Computed values

(La, Ga) co-substituted perovskite CaTiO3 (2 La on Ca sites and 2 Ga on Ti sites per 8 formula units) (single quasirandom supercell, fully relaxed at zero pressure, Pm phase, pseudocubic lattice parameters a ≤ b ≤ c) was studied in PBEsol on r2SCAN+rVV10 geometries (remark: not checked against measurements), where its mean Born effective charge Z*aa of Ti equals 6.76 e, its avg. Ti Born effective charge (BEC, bb component) equals 6.43 e, its ⟨Z*cc⟩ of Ti equals 6.24 e, its mean Born effective charge Z*aa of Ga equals 3.34 e, its avg. Ga Born effective charge (BEC, bb component) equals 4.12 e and its ⟨Z*cc⟩ of Ga equals 4.09 e.
rutile TiO2 with 1 Ti replaced by Si in a supercell of 16 formula units (stress-free, space group Fmmm, the ideal rutile cell's axes a ≤ b) was studied in PBEsol on r2SCAN+rVV10 geometries (remark: not checked against measurements), where its mean Born effective charge Z*aa of Ti equals 6.06 e, its avg. Ti Born effective charge (BEC, bb component) equals 6.06 e, its ⟨Z*cc⟩ of Ti equals 7.46 e, its mean Born effective charge Z*aa of Si equals 5.20 e, its avg. Si Born effective charge (BEC, bb component) equals 5.20 e and its ⟨Z*cc⟩ of Si equals 4.96 e.
Within PBEsol on r2SCAN+rVV10 geometries, the rutile modification of TiO2 (stress-free, space group P42/mnm, the ideal rutile cell's axes a ≤ b) (remark: not checked against measurements) is found to have a mean Born effective charge Z*aa of Ti of 6.29 e, an avg. Ti Born effective charge (BEC, bb component) of 6.29 e, a ⟨Z*cc⟩ of Ti of 7.65 e, a mean Born effective charge Z*aa of O of -3.14 e, an avg. O Born effective charge (BEC, bb component) of -3.14 e and a ⟨Z*cc⟩ of O of -3.83 e.
Within PBEsol on r2SCAN+rVV10 geometries, Ba-substituted perovskite SrTiO3 (3 Ba on Sr sites per 4 formula units) (lowest arrangement found, (001) film at -3% biaxial strain, space group P4mm, pseudocubic axes a ≤ b) (remark: not checked against measurements; for one orientation of the dopants) is found to have a mean Born effective charge Z*aa of Ti of 6.97 e, an avg. Ti Born effective charge (BEC, bb component) of 6.97 e, a ⟨Z*cc⟩ of Ti of 4.93 e, a mean Born effective charge Z*aa of O of -3.23 e, an avg. O Born effective charge (BEC, bb component) of -3.23 e and a ⟨Z*cc⟩ of O of -2.59 e.
Within PBEsol on r2SCAN+rVV10 geometries, the rutile modification of TiO2 ((111) film strained 50% of the way to the lattice of SnO2, space group Cc, the ideal rutile cell's axes a ≤ b) (remark: not checked against measurements) is found to have a mean Born effective charge Z*aa of Ti of 5.87 e, an avg. Ti Born effective charge (BEC, bb component) of 5.87 e, a ⟨Z*cc⟩ of Ti of 7.47 e, a mean Born effective charge Z*aa of O of -2.94 e, an avg. O Born effective charge (BEC, bb component) of -2.94 e and a ⟨Z*cc⟩ of O of -3.73 e.
a rutile TiO2 supercell (8 formula units) with 2 Sc and 1 Mo substituting for Ti atoms (lowest-energy ordering found, stress-free Imm2 structure, ideal rutile setting with a ≤ b) was studied in PBEsol on r2SCAN+rVV10 geometries (remark: not checked against measurements), where its mean Born effective charge Z*aa of Ti equals 5.45 e, its avg. Ti Born effective charge (BEC, bb component) equals 5.45 e, its ⟨Z*cc⟩ of Ti equals 6.43 e, its mean Born effective charge Z*aa of Mo equals 6.03 e, its avg. Mo Born effective charge (BEC, bb component) equals 6.03 e and its ⟨Z*cc⟩ of Mo equals 6.81 e.
(Y, Al) co-substituted perovskite SrTiO3 (3 Y on Sr sites and 3 Al on Ti sites per 8 formula units) (P1, one SQS, σij = 0, pseudocubic frame with a ≤ b ≤ c) was studied in PBEsol on r2SCAN+rVV10 geometries (remark: not checked against measurements), where its mean Born effective charge Z*aa of Ti equals 6.41 e, its avg. Ti Born effective charge (BEC, bb component) equals 6.44 e, its ⟨Z*cc⟩ of Ti equals 5.83 e, its mean Born effective charge Z*aa of Al equals 3.27 e, its avg. Al Born effective charge (BEC, bb component) equals 3.20 e and its ⟨Z*cc⟩ of Al equals 3.93 e.
Within PBEsol on r2SCAN+rVV10 geometries, rutile TiO2 with 1 Mg for Ti and 1 interstitial Mg in 8 formula units (lowest arrangement found, stress-free, space group P1, the ideal rutile cell's axes a ≤ b) (remark: not checked against measurements) is found to have a mean Born effective charge Z*aa of Ti of 4.96 e, an avg. Ti Born effective charge (BEC, bb component) of 4.91 e, a ⟨Z*cc⟩ of Ti of 6.34 e, a mean Born effective charge Z*aa of Mg of 2.51 e, an avg. Mg Born effective charge (BEC, bb component) of 2.14 e and a ⟨Z*cc⟩ of Mg of 2.31 e.
Ga/Cl co-substituted rutile TiO2 (2 Ti-site Ga and 2 O-site Cl per 8 f.u.) (most stable ordering identified (Cm), optimized at zero stress, undistorted rutile axes labeled so that a ≤ b) was studied in PBEsol on r2SCAN+rVV10 geometries (remark: not checked against measurements), where its mean Born effective charge Z*aa of Ti equals 4.91 e, its avg. Ti Born effective charge (BEC, bb component) equals 4.91 e, its ⟨Z*cc⟩ of Ti equals 6.52 e, its mean Born effective charge Z*aa of Ga equals 3.92 e, its avg. Ga Born effective charge (BEC, bb component) equals 3.92 e and its ⟨Z*cc⟩ of Ga equals 3.78 e.
La-doped rutile TiO2 with 2 La replacing Ti and 1 O vacancy per 8 formula units (lowest-energy configuration found, (110) film epitaxially strained to SnO2, space group P1, axes of the ideal rutile cell with a ≤ b) was studied in PBEsol on r2SCAN+rVV10 geometries (remark: not checked against measurements; the rutile cell is probably only metastable; the rutile cell is partly reconstructed; for one orientation of the dopants), where its mean Born effective charge Z*aa of Ti equals 4.63 e, its avg. Ti Born effective charge (BEC, bb component) equals 4.78 e, its ⟨Z*cc⟩ of Ti equals 5.21 e, its mean Born effective charge Z*aa of La equals 4.24 e, its avg. La Born effective charge (BEC, bb component) equals 4.33 e and its ⟨Z*cc⟩ of La equals 4.75 e.
Within PBEsol on r2SCAN+rVV10 geometries, perovskite SrTiO3 with 1 Zn for Ti and 2 La for Sr in 8 formula units (lowest arrangement found, stress-free, space group P1, pseudocubic axes a ≤ b ≤ c) (remark: not checked against measurements) is found to have a mean Born effective charge Z*aa of Ti of 6.51 e, an avg. Ti Born effective charge (BEC, bb component) of 6.59 e, a ⟨Z*cc⟩ of Ti of 6.51 e, a mean Born effective charge Z*aa of Zn of 2.85 e, an avg. Zn Born effective charge (BEC, bb component) of 2.81 e and a ⟨Z*cc⟩ of Zn of 2.79 e.
Within PBEsol on r2SCAN+rVV10 geometries, rutile TiO2 with 1 Sr for Ti and 1 O vacancy in 16 formula units (lowest arrangement found, stress-free, space group Cm, the ideal rutile cell's axes a ≤ b) (remark: not checked against measurements; the rutile cell is partly reconstructed; the rutile cell can't hold a distortion that may lower it) is found to have a mean Born effective charge Z*aa of Ti of 5.61 e, an avg. Ti Born effective charge (BEC, bb component) of 5.61 e, a ⟨Z*cc⟩ of Ti of 6.94 e, a mean Born effective charge Z*aa of Sr of 3.10 e, an avg. Sr Born effective charge (BEC, bb component) of 3.10 e and a ⟨Z*cc⟩ of Sr of 2.67 e.
Within PBEsol on r2SCAN+rVV10 geometries, anatase TiO2 with 1 Ga for Ti and 1 interstitial Li in 16 formula units (lowest arrangement found, stress-free, space group C2, the ideal anatase cell's axes a ≤ b) (remark: not checked against measurements) is found to have a mean Born effective charge Z*aa of Ti of 6.43 e, an avg. Ti Born effective charge (BEC, bb component) of 6.43 e, a ⟨Z*cc⟩ of Ti of 5.61 e, a mean Born effective charge Z*aa of Ga of 3.91 e, an avg. Ga Born effective charge (BEC, bb component) of 3.91 e and a ⟨Z*cc⟩ of Ga of 3.88 e.
a rutile TiO2/HfO2 (100) superlattice (period of 2 + 2 cation planes, relaxed to zero stress, Pc symmetry, axes referred to ideal rutile) was studied in PBEsol on r2SCAN+rVV10 geometries (remark: not checked against measurements), where its mean Born effective charge Z*aa of Ti equals 5.11 e, its avg. Ti Born effective charge (BEC, bb component) equals 5.87 e, its ⟨Z*cc⟩ of Ti equals 6.20 e, its mean Born effective charge Z*aa of Hf equals 6.25 e, its avg. Hf Born effective charge (BEC, bb component) equals 5.63 e and its ⟨Z*cc⟩ of Hf equals 6.22 e.
Hf-substituted anatase TiO2 (2 Hf on Ti sites per 8 formula units) (one SQS realization, zero-stress geometry, s.g. C2/m, axes in the parent anatase setting with a ≤ b) was studied in PBEsol on r2SCAN+rVV10 geometries (remark: not checked against measurements; functionals give different space groups), where its mean Born effective charge Z*aa of Ti equals 6.39 e, its avg. Ti Born effective charge (BEC, bb component) equals 6.21 e, its ⟨Z*cc⟩ of Ti equals 5.38 e, its mean Born effective charge Z*aa of Hf equals 5.79 e, its avg. Hf Born effective charge (BEC, bb component) equals 5.96 e and its ⟨Z*cc⟩ of Hf equals 5.60 e.
Within PBEsol on r2SCAN+rVV10 geometries, a rutile TiO2 supercell (8 formula units) containing 2 interstitial Li plus 2 Al substituting for Ti (space group C2, lowest-energy configuration sampled, fully relaxed at zero pressure, a ≤ b in the parent rutile frame) (remark: not checked against measurements) is found to have a mean Born effective charge Z*aa of Ti of 4.88 e, an avg. Ti Born effective charge (BEC, bb component) of 5.08 e, a ⟨Z*cc⟩ of Ti of 6.37 e, a mean Born effective charge Z*aa of Al of 3.34 e, an avg. Al Born effective charge (BEC, bb component) of 3.52 e and a ⟨Z*cc⟩ of Al of 3.88 e.